{"formula": "the 180° domain wall on (110) in polar orthorhombic (Pca21) Hf0.5Zr0.5O2", "case": "with the tetragonal pattern reversed and the polar layers in register, cations ordered in planes that alternate along a", "xc": "LDA on r2SCAN+rVV10 geometries", "remark": "not checked against measurements", "domain wall energy per unit area [mJ/m²]": 142, "wall-migration energy barrier for a single step of the entire wall, with O moving across the cation plane [mJ/m²]": 68.6}